Computed values

Crystal & Space group & System & Theory & Average distance from each atom to its closest neighbor [angstrom] & Vertical distance between the film's topmost and bottommost nuclei [angstrom] & Minimum distance between any two atoms [angstrom] \\
\hline
La-Ni-Al compound LaNi$_{2}$Al$_{5}$ & Immm & (010) slab, 10.5 Å slab & r2SCAN & 2.470 & 9.486 & 2.260 \\
ZrPd5In4 & P4/mmm & (110) surface, 4.7 Å film & r2SCAN & 2.737 & 2.900 & 2.677 \\
Ta-Nb compound Ta$_{8}$Nb$_{3}$ & C2/m & (110) slab, 4.4 Å slab & r2SCAN & 2.630 & 3.219 & 2.582 \\
(100) SrFe$_{2}$NAs surface & Cmcm & 7.7 Å slab & PBEsol & 2.033 & 6.046 & 1.695 \\
Sc-Mn-Cu compound Sc$_{5}$MnCu$_{4}$ & P4/mmm & (110) slab, 4.5 Å slab & r2SCAN & 2.592 & 2.475 & 2.574 \\
Ni-Cu-Al compound Ni$_{2}$CuAl & I4/mmm & (100) slab, 5.6 Å slab & r2SCAN & 2.421 & 3.750 & 2.377 \\
(010) Hg$_{3}$S$_{2}$Se surface & Cmc2$_{1}$ & 10.9 Å slab & r2SCAN & 2.529 & 9.072 & 2.431 \\
(100) In$_{2}$Ga$_{2}$S$_{5}$Se surface & C2 & 18.6 Å slab & HSE06 & 2.318 & 19.93 & 2.189 \\
(110) Rb$_{2}$TcCl$_{2}$I$_{4}$ surface & C2/m & 18.3 Å slab & r2SCAN & 2.758 & 16.14 & 2.341 \\
(110) Pb$_{2}$Sn$_{2}$SSe$_{3}$ surface & P4mm & 11.9 Å slab & PBEsol & 2.756 & 8.948 & 2.704 \\
PtHg & P4/mmm & (110) surface, 8.4 Å film & r2SCAN & 2.809 & 6.867 & 2.739 \\
HfZr$_{2}$TiN$_{4}$ (hafnium zirconium titanium nitride) & C2/m & (010) slab, 7.9 Å slab & r2SCAN & 2.113 & 6.466 & 1.975 \\
W-Mo-Al compound WMo$_{2}$Al$_{8}$ & C2/m & (100) slab, 9.0 Å slab & r2SCAN & 2.619 & 8.444 & 2.560 \\
(010) Ag$_{2}$HgSiSe$_{3}$Te surface & Cm & 8.3 Å slab & HSE06 & 2.426 & 8.224 & 2.206 \\
Cu-In compound CuIn$_{3}$ & P2$_{1}$/m & (010) slab, 7.9 Å slab & r2SCAN & 2.682 & 6.038 & 2.652 \\
Cr-Mn compound Cr$_{3}$Mn$_{4}$ & I4/mmm & (001) slab, 9.7 Å slab & r2SCAN & 2.322 & 8.067 & 2.272 \\